Formula & Space group & Case & Functional & Remark & E$_{surf}$ [J/m²] & expt. \\
\hline
hexagonal Pb$_3$AgSc$_5$(10$\bar{1}$0) & P6$_3$/mcm, no. 193 & - & r2SCAN & - & 0.93 & - \\
perovskite NbCaO$_3$(010) & - & - & r2SCAN & - & 1.34 & - \\
tetragonal Sn$_2$OsCoNb$_2$(112) & I$\bar{4}$2d, no. 122 & spin polarization neglected & PBEsol & - & 1.92 & - \\
CsSc2S3 & P-3m1 & (01-13) surface & LDA & - & 0.61 & - \\
monoclinic Mg$_5$Ca$_3$F$_{16}$(411) & P2/c, no. 13 & - & r2SCAN+rVV10 & - & 0.79 & - \\
rhombohedral MgTlLiNaSbSe$_4$(10$\bar{1}$7) & R3m, no. 160 & - & r2SCAN+rVV10 & - & 0.38 & - \\
cubic ordered In$_{0.75}$Al$_{1.25}$O$_3$(110) & Ia$\bar{3}$d, no. 230 & - & r2SCAN & - & 2.07 & - \\
orthorhombic Al$_5$Zr$_2$Ge(111) & Cmmm, no. 65 & - & r2SCAN & - & 1.54 & - \\
Co4Zn3Ga7 & P63/mmc & (11-20) surface & r2SCAN+rVV10 & - & 1.37 & - \\
tetragonal lanthanum orthovanadate(310) & - & - & r2SCAN & - & 0.66 & - \\
orthorhombic AlHgCuTe$_3$(100) & C222, no. 21 & - & r2SCAN+rVV10 & - & 0.33 & - \\
cubic Rh$_3$Y$_4$(332) & I$\bar{4}$3d, no. 220 & - & r2SCAN & - & 1.26 & - \\
wurtzite GaAs & P63mc & (10-13) surface & r2SCAN+rVV10 & - & 0.93 & GaAs (zinc-blende, F-43m): surface energy = 0.86 J/m² ((110) face) \\
Mn10RhPd33I2 & Amm2 & (001) surface & r2SCAN & - & 0.07 & - \\
K2Zr3Pd9P7 & P-6 & (10-10) surface & r2SCAN+rVV10 & - & 1.08 & - \\
tetragonal Sn$_4$Au$_4$Hf$_3$(100) & I$\bar{4}$2m, no. 121 & - & r2SCAN & - & 1.41 & - \\
tetragonal CuAgBaSiSe$_4$(100) & I$\bar{4}$, no. 82 & - & r2SCAN & - & 0.31 & - \\
triclinic Na$_7$Be$_8$MnSiO$_{32}$As$_7$(100) & P1, no. 1 & - & r2SCAN & - & 0.75 & - \\
orthorhombic TiZrCuO$_5$(101) & P2$_1$2$_1$2$_1$, no. 19 & - & r2SCAN+U+rVV10 & - & 1.22 & - \\
tetragonal Al$_7$Ga$_8$Cu$_{16}$LaTe$_{32}$(201) & P$\bar{4}$, no. 81 & - & r2SCAN & - & 0.38 & - \\
tetragonal Nb$_4$SiSeS$_3$(110) & I4/mcm, no. 140 & - & r2SCAN & - & 0.00 & - \\
Hg3Zn3Se4S2 & Fdd2 & (010) surface & r2SCAN+rVV10 & - & 0.41 & - \\
triclinic Cd$_{14}$GeTe$_{16}$(11$\bar{3}$) & P1, no. 1 & - & r2SCAN+rVV10 & may be polar & 0.39 & - \\
La3RhC4 & C2/m & (001) surface & r2SCAN+rVV10 & - & 1.23 & - \\
monoclinic Zn$_{12}$As$_7$Te$_2$(110) & C2/m, no. 12 & - & r2SCAN & - & 0.45 & - \\
cubic CuMgAs(100) & F$\bar{4}$3m, no. 216 & - & r2SCAN & - & 0.87 & - \\
hexagonal RhLa(21$\bar{3}$1) & P6$_3$/mmc, no. 194 & - & r2SCAN & - & 0.32 & - \\
orthorhombic BeZnTe$_2$(100) & Pna2$_1$, no. 33 & - & r2SCAN & - & 0.33 & - \\
GaSi4Te & R3m & (0001) surface & r2SCAN+D4 & - & 0.12 & - \\
orthorhombic AlTi$_2$Hf(001) & Cmcm, no. 63 & - & r2SCAN & - & 1.91 & - \\
BaPbSi3O9 & P-6c2 & (10-10) surface & r2SCAN & may be polar & 1.14 & - \\
hexagonal ScHoB$_4$(0001) & P6/mmm, no. 191 & - & r2SCAN & - & 2.84 & - \\